First-principles data

* La3CuBr3 (space group Pm-3m): r2SCAN+rVV10 magnetic moment 0.00 μB/atom
* K2(HTeO3)2·H2O (space group #4): r2SCAN+rVV10, at 0 K, by one route spontaneous polarisation 48.3 μC/cm2
* NaPF6 (space group #173): r2SCAN+rVV10 calculated direct band gap 8.47 eV
* YRuB2 (space group #62): r2SCAN rms group velocity of electrons at the Fermi energy 1.81 10⁵ m/s